Compound	Space group	System	Method	Remark	E_surf [J m-2]
BaSrIn (110)	#216	5.8 Å film	r2SCAN	-	0.4
RhPdBi4 (101)	#123	11.6 Å film	HSE12s	doubtful: it includes the strain energy of another functional's geometry	0.6
AgCd2AlSe4 (100)	#121	12.0 Å film	PET-MAD-S 1.6 (machine-learned potential)	-	0.6
TaNiP	Pnma	(010) surface, 3.6 Å film	PET-MAD-S 1.6 (machine-learned potential)	-	2.2
LaY5Sb6 (010)	#12	6.5 Å film	LDA	doubtful: it includes the strain energy of another functional's geometry	1.3
Nb2Sn	I4/mmm	(001) surface, 18.1 Å film	r2SCAN+SOC	-	3.3
rhombohedral NdOF (0001)	#166	19.5 Å film	r2SCAN	doubtful: the run may have ended in a false, metastable or unconverged electronic or spin state	1.7
NaLiSeO4 (100)	#82	7.9 Å film	r2SCAN	-	0.4
LaFeO3 (11-20)	#167	5.4 Å film	LDA+SOC	doubtful: it includes the strain energy of another functional's geometry	1.2
CoPtNi2Si5 (11-20)	#156	5.6 Å film	HSE06	doubtful: it includes the strain energy of another functional's geometry	1.5
TaVMoC2 (11-20)	#160	4.5 Å film	HISS+SOC	doubtful: it includes the strain energy of another functional's geometry	3.3
Ru4Ni3 (100)	#12	8.5 Å film	r2SCAN	-	3.0
WMo10 (100)	#12	9.5 Å film	EAM (force field)	-	2.3
Hf4RhCu	P4/mmm	(110) surface, 9.0 Å film	HSE06	doubtful: it includes the strain energy of another functional's geometry	1.9
Ag2AlBO4 (100)	#82	9.6 Å film	LDA	doubtful: it includes the strain energy of another functional's geometry	1.6
Sc4Bi2O	I4/mmm	(100) surface, 6.4 Å film	HISS	doubtful: it includes the strain energy of another functional's geometry	0.9
Fr2Se3 (110)	#36	19.5 Å film	PET-MAD-S 1.6 (machine-learned potential)	-	0.2
Ba3WO6 (010)	#12	6.1 Å film	HSE12	doubtful: it includes the strain energy of another functional's geometry	0.6
Y3Rh2Ag (110)	#123	9.6 Å film	MACE-MPA-0 (machine-learned potential)	-	0.9
LuPd2Si (100)	#62	7.1 Å film	HSE06	doubtful: it includes the strain energy of another functional's geometry	1.8
MgSc3Au2 (101)	#123	13.0 Å film	HSE06	doubtful: it includes the strain energy of another functional's geometry	1.4
FeCo2Pt3Ni2 (110)	#99	7.6 Å film	r2SCAN	-	2.2
KAgF3 (100)	#62	6.2 Å film	HISS	doubtful: it includes the strain energy of another functional's geometry	0.1
CuAl2-type Ta2Ni (100)	#140	6.2 Å film	r2SCAN	-	3.0
ordered K0.5Na0.5CdSb (11-20)	#164	7.2 Å film	r2SCAN	-	0.4
Y2InN (110)	#63	10.3 Å film	PBEsol	-	1.4
ordered In0.2Ga0.8P0.8As0.2 (010)	#8	7.9 Å film	HSE06	-	0.7
YAuAgIn (110)	#216	7.3 Å film	PET-OMAD-S (machine-learned potential)	-	1.0
GdTe2 (100)	#129	11.0 Å film	HSE06	doubtful: it includes the strain energy of another functional's geometry	0.5
Zr3GeO (100)	#63	5.3 Å film	HSE06	doubtful: it includes the strain energy of another functional's geometry	1.9
Au3Ag5	I-4m2	(100) surface, 8.1 Å film	HISS	doubtful: it includes the strain energy of another functional's geometry	1.0
BaH2TeO2F4 (100)	#31	12.3 Å film	r2SCAN+D3(BJ)-ATM	-	0.3